| Crystal | Space group | Case | Functional | Result |
|---|---|---|---|---|
| kesterite Cu2ZnSiS4 | I-4 | - | HSE06 | elastic stiffness constant C13 64.79 GPa; elastic stiffness constant C33 111.2 GPa; elastic stiffness constant C44 49.18 GPa; Poisson's ratio ν_H in the Hill approximation 0.301; polycrystalline longitudinal sound velocity 5.667 km/s; aggregate shear-wave velocity V_S 3.025 km/s |
| KYS₂ | R-3m | - | PBEsol | elastic stiffness constant C13 25.57 GPa; elastic stiffness constant C33 76.91 GPa; elastic stiffness constant C44 28.52 GPa; Poisson's ratio ν_H in the Hill approximation 0.236; polycrystalline longitudinal sound velocity 5.221 km/s; aggregate shear-wave velocity V_S 3.069 km/s |
| MgCo2Sn | P4/mmm | - | LDA | elastic stiffness constant C13 126.6 GPa; elastic stiffness constant C33 196.4 GPa; elastic stiffness constant C44 104.0 GPa; Poisson's ratio ν_H in the Hill approximation 0.276; polycrystalline longitudinal sound velocity 5.684 km/s; aggregate shear-wave velocity V_S 3.162 km/s |
| Ca2PbO3 | P-3m1 | - | r2SCAN | elastic stiffness constant C13 70.58 GPa; elastic stiffness constant C33 199.2 GPa; elastic stiffness constant C44 66.72 GPa; Poisson's ratio ν_H in the Hill approximation 0.255; polycrystalline longitudinal sound velocity 5.642 km/s; aggregate shear-wave velocity V_S 3.236 km/s |
| Ti₂CrZn | P4/mmm | - | PBEsol | elastic stiffness constant C13 109.1 GPa; elastic stiffness constant C33 172.4 GPa; elastic stiffness constant C44 31.05 GPa; Poisson's ratio ν_H in the Hill approximation 0.361; polycrystalline longitudinal sound velocity 5.701 km/s; aggregate shear-wave velocity V_S 2.659 km/s |
| BaCoNi₃O₈ | R-3m | lattice fixed to that of CaCoNi₃O₈ | PBEsol | elastic stiffness constant C13 114.3 GPa; elastic stiffness constant C33 193.8 GPa; elastic stiffness constant C44 39.16 GPa; largest atomic spin magnetic moment 0.239 μB; Poisson's ratio ν_H in the Hill approximation 0.377; polycrystalline longitudinal sound velocity 6.304 km/s |
| Rh₄CoSi₂ | R-3m | - | r2SCAN | elastic stiffness constant C13 165.5 GPa; elastic stiffness constant C33 340.0 GPa; elastic stiffness constant C44 98.28 GPa; largest atomic spin magnetic moment 1.957 μB; Poisson's ratio ν_H in the Hill approximation 0.333; polycrystalline longitudinal sound velocity 6.067 km/s |
| Li2NbVS4 | P-6m2 | - | PBEsol | elastic stiffness constant C13 39.55 GPa; elastic stiffness constant C33 139.4 GPa; elastic stiffness constant C44 54.99 GPa; Poisson's ratio ν_H in the Hill approximation 0.208; polycrystalline longitudinal sound velocity 6.532 km/s; aggregate shear-wave velocity V_S 3.967 km/s |
| FeAlSn | I4mm | lattice fixed to that of FeAlGe | r2SCAN | elastic stiffness constant C13 222.4 GPa; elastic stiffness constant C33 449.6 GPa; elastic stiffness constant C44 159.8 GPa; largest atomic spin magnetic moment 1.212 μB; Poisson's ratio ν_H in the Hill approximation 0.318; polycrystalline longitudinal sound velocity 6.950 km/s |
| PtN2O2 | R-3m | - | rev-vdW-DF2 | elastic stiffness constant C13 10.62 GPa; elastic stiffness constant C33 24.04 GPa; elastic stiffness constant C44 1.83 GPa; optical transition energy (median) 4.644 eV; Poisson's ratio ν_H in the Hill approximation 0.288 |
| CaPbMo₂O₈ | I-4 | - | PBEsol | elastic stiffness constant C13 52.40 GPa; elastic stiffness constant C33 107.5 GPa; elastic stiffness constant C44 28.22 GPa; optical transition energy (median) 6.647 eV; Poisson's ratio ν_H in the Hill approximation 0.324; polycrystalline longitudinal sound velocity 4.563 km/s |
| Fe₉Co₂Pd | P4/mmm | - | LDA | elastic stiffness constant C13 203.8 GPa; elastic stiffness constant C33 289.0 GPa; elastic stiffness constant C44 139.0 GPa; largest atomic spin magnetic moment 2.535 μB; MAE (positive for easy axis) 0.020 meV per atom; uniaxial magnetocrystalline anisotropy constant K_u (positive for easy axis) 0.290 MJ/m³ |
| Ru2Co3PtAl6 | P4/mmm | - | r2SCAN | elastic stiffness constant C13 136.5 GPa; elastic stiffness constant C33 345.5 GPa; elastic stiffness constant C44 129.1 GPa; largest atomic spin magnetic moment 0.649 μB; Poisson's ratio ν_H in the Hill approximation 0.260; polycrystalline longitudinal sound velocity 6.568 km/s |
| HfSn₂S₂Se₄ | P3m1 | - | rev-vdW-DF2 | elastic stiffness constant C13 12.25 GPa; elastic stiffness constant C33 31.08 GPa; elastic stiffness constant C44 8.96 GPa; Poisson's ratio ν_H in the Hill approximation 0.245 |
| LiNbPt₂ | P4/mmm | - | r2SCAN | elastic stiffness constant C13 105.8 GPa; elastic stiffness constant C33 167.6 GPa; elastic stiffness constant C44 101.5 GPa; Poisson's ratio ν_H in the Hill approximation 0.273; polycrystalline longitudinal sound velocity 4.225 km/s; aggregate shear-wave velocity V_S 2.359 km/s |
| HgZn5S4Te2 | R3 | - | PBEsol | elastic stiffness constant C13 38.33 GPa; elastic stiffness constant C33 121.4 GPa; elastic stiffness constant C44 21.47 GPa; Poisson's ratio ν_H in the Hill approximation 0.318; polycrystalline longitudinal sound velocity 4.245 km/s; aggregate shear-wave velocity V_S 2.195 km/s |